DFT results

LAK on r2SCAN geometries gives an O atom (neighbours Ga at 1.87 Å (which has 4 O), Ga at 1.87 Å (4 O), In at 2.13 Å (4 O); 2.81 Å from the defect) at an O vacancy holding one H (charge +1; as H on metal; the missing O was bonded to 3 In and 1 Ga; nearest metals In at 2.2 Å, Ga at 2.3 Å, In at 2.3 Å, In at 2.7 Å and Ga at 3.6 Å) in a-InGaZnO$_{4}$ (remark: such values missed their lab check; a learned potential made the glass) a NQCC C_Q for ¹⁷O of 6.51 MHz and an EFG asymmetry parameter η of 0.24.